First-principles data

Calculations on NiAg2CuAl4 (P3m1) with hybrid DFT (HSE06) yield a density of states within about 0.2 eV of the Fermi energy of 0.157 states/eV per atom.

Calculations on Cu2SiSeS2 (Cc, no. 9) with DFT-PBEsol yield a calculated smallest direct gap of 0.781 eV.

With r2SCAN+D3(BJ), we obtain for CdMg3CsP3 (Pmm2, no. 25) a formation energy from the elements of -0.69 eV per atom.

With SevenNet-l3i5 (machine-learned potential), we obtain for Ga2AuPd (P4/mmm, no. 123) (remark: doubtful: it relaxed to a cell whose proportions differ from the given one's by over 8%) a formation energy from the elements of -0.30 eV per atom.

With DFT (LDA), we obtain for Cu3Au-type Pt3V (at a pressure of 1.5 GPa) a net spin moment of 0.32 Bohr magnetons per atom. Experiment gives Pt3V (Cu3Au type, Pm-3m) at ambient pressure a saturation moment per atom of 0.0253 μB (atomically ordered).

With rev-vdW-DF2+SOC, we obtain for CrCu2Cl6 (R3, no. 146) a net spin moment of 0.22 Bohr magnetons per atom.

With DFT (LDA), we obtain for C18H10Cl2O2S2 (P21/c) (remark: doubtful: it includes the strain energy of another functional's geometry) a formation energy from the elements of -0.13 eV per atom.

Calculations on SrIr2In9 (P6/mmm) (-1.2% biaxial strain in the (11-20) plane) with DFT (r2SCAN) yield an a of 8.878 Å, a unit-cell edge length c of 4.204 Å, a calculated density of 8.616 g/cm3, an average distance from each atom to its closest neighbor of 2.833 Å, a minimum distance from Sr to its nearest neighbors of 3.743 Å and a first-shell Sr bond distance (max.) of 4.513 Å.

With DFT-PBEsol, we obtain for Al5Ni3IrRu (P-1, no. 2) (P-1 ordering, 67% unlike pairs) a speed of sound (longitudinal, polycrystalline) of 5.939 km s⁻¹, an isotropic aggregate VS of 3.129 km s⁻¹ and a Debye temperature from elastic constants of 438.3 K.

With SevenNet-l3i5 (machine-learned potential), we obtain for FeAg8 (I4/mmm, no. 139) (remark: not the ground state) a formation energy from the elements of 0.13 eV per atom.

With PET-OMat-S (machine-learned potential), we obtain for ScLuNa2Te4 (P2/m, no. 10) a cell volume per atom of 30.3 A^3/atom.

Calculations on TiBiF6 (R-3, no. 148) (+0.75% uniaxial deformation along [0001]) with DFT (r2SCAN) yield a cell volume per atom of 15.4 A^3/atom.

With DFT (r2SCAN), we obtain for PdCoSrO6 (P312, no. 149) a formation energy from the elements of -1.20 eV per atom.

Calculations on TaNb11 (Cmmm, no. 65) (at a pressure of 9 GPa) with WC yield a density of states within about 0.4 eV of the Fermi energy of 1.359 states/eV per atom.

With OFR2, we obtain for V2Os (P-3m1) a density of states within about 0.2 eV of the Fermi energy of 0.614 states/eV per atom and an average Fermi velocity of 4.821 10⁵ m/s.

Calculations on Al3BNP3 (Cm) (-2% biaxial strain in the (010) plane) with DFT-PBEsol yield an absorption edge at α = 10 μm⁻¹ of 2.400 eV, a reflectivity R(λ = 589 nm) of 32.49 %, a RI at 589 nm of 3.611, a 589 nm extinction coefficient of 0.362, a RI at 193 nm of 1.821 and a 193 nm extinction coefficient of 2.732.